Computed values

Q: What does PBE0-D3(BJ)//ωB97X-D3(BJ) give for gaseous ZrCp(NMe2)2⁻ (singlet, anion of: (cyclopentadienyl)bis(dimethylamido)zirconium) (remark: a ground state's spin is unsure; more diffuse functions might bind the anion more; the ion is at best metastable)?
A: The electronic energy of the triplet state with respect to the singlet state is 0.01 eV.

Q: What does r2SCAN+rVV10 with HSE06 band edges give for a substitutional Na impurity at the As site in alpha-arsenic tritelluride (space group C2/m) (4i site, CN = 3 (Te), d_avg = 2.66 Å, optimal growth limit for incorporation, with μ_Na − μ_Na(elemental) = -1.83 eV and μ_As − μ_As(elemental) = 0 eV) (remark: a lower state may be missing; not checked against measurements)?
A: The ΔEf(q = 0) with the Fermi energy at the VBM is 1.03 eV, the ΔEf(q = -2) with the Fermi energy at the VBM is 1.45 eV and the ΔHf (EF = E_VBM + Eg/2) is 0.69 eV.